tetragonal Ni₄In₂SnBi₅ (P4̄2m) was studied in LDA (remark: doubtful: it includes the strain energy of another functional's geometry), where its formation energy referenced to the P42/mcm phases of Ni₂InSn₃ and Ni₂InBi₃ equals 20.89 meV/atom.